DFT results

yttrium-doped wurtzite AlN (33.3% of cation sites), (0001) thin film under +2% biaxial strain, one quasirandom Al$_{32}$Y$_{16}$N$_{48}$ supercell, monodomain state by r2SCAN+rVV10 -> clamped-ion piezoelectric constant e33 -0.40 C/m², ion-relaxation contribution to e33 2.77 C/m², unrelaxed-ion elastic constant C33 338 GPa